Computed values

| crystal | symmetry | theory | theoretical E_gap [eV] |
|---|---|---|---|
| VGe2Bi | R3m, #160 | r2SCAN+rVV10 | 0.00 |